Computed values

- Nb2LaRb2O7 [No. 63]: DFT-r2SCAN mean net atomic charge of Rb from Bader analysis 0.85 e, mean net atomic charge of La from Bader analysis 2.16 e, mean net atomic charge of Nb from Bader analysis 2.65 e, mean net atomic charge of O from Bader analysis -1.31 e
- Zn9AgMn2 [No. 123]: DFT-r2SCAN electric field gradient Vzz at Mn 0.75 ×10²¹ V/m², Mn-site field-gradient asymmetry parameter 0.00, Mn NQCC (absolute value) 5.99 MHz, highest pure quadrupole resonance frequency of manganese 1.80 MHz, electric field gradient Vzz at Ag -1.52 ×10²¹ V/m², Ag-site field-gradient asymmetry parameter 0.00